{"compound": "greenockite (CdS)", "system": "+1% biaxial strain in the (0001) plane", "method": "PBEsol", "strain along the (0001) plane normal [%]": -0.959}
{"compound": "Al7Te10", "space_group": "R32", "system": "-1% biaxial strain in the (10-10) plane", "method": "HSE06@PBE", "remark": "doubtful: the k-points may have missed a band edge, or a crossing of bands", "calculated electronic band gap [eV]": 2.2}
{"compound": "LuCaBaAsO6", "space_group": "P42/mmc", "system": "-1% biaxial strain in the (001) plane", "method": "PBE", "⟨σ∥⟩ (tension positive) [GPa]": -3.345}
{"compound": "BiK2CPO7", "space_group": "P21/m", "system": "+1.5% uniaxial strain along [100]", "method": "PBEsol", "calculated electronic band gap [eV]": 3.9}